bare wz-ZnO(101̄0), recoil ejection of O from the surface, kick along the outward normal to the O atom, which has 4 O-Zn bonds to the surface and lies 0.99 Å below the highest atom, 1.34 nm² cell at 0 K
functional: r2SCAN molecular dynamics
remark: not checked against measurements
estimated outward kinetic energy of the ejected O atom after a recoil of 8.016 eV: 0.19 eV
estimated outward kinetic energy of the ejected O atom after a recoil of 9.945 eV: 2.44 eV